We ran r²SCAN on Gd4GeO8 (space group Pnma, #62) and found that its centroid of the Gd-projected phonon DOS is 141 cm^-1, its centroid of the Ge-projected phonon DOS is 296 cm^-1 and its centroid of the O-projected phonon DOS is 416 cm^-1. We ran r²SCAN on potassium tungsten oxide (K2W2O7) (space group P2_1/c, #14) and found that its low-frequency dielectric constant is 16.8. When LaV(PO4)2 (space group C2) is calculated with r2SCAN+U and HSE06, the low-frequency dielectric constant is 12.0. When δ-Al(OH)3 is calculated with r²SCAN (remark: signs depend on the cell's orientation), the Pockels tensor component r41 (electronic part) is 0.09 pm/V, the Pockels tensor component r63 (electronic part) is 0.09 pm/V and the Pockels tensor component r52 (electronic part) is 0.09 pm/V.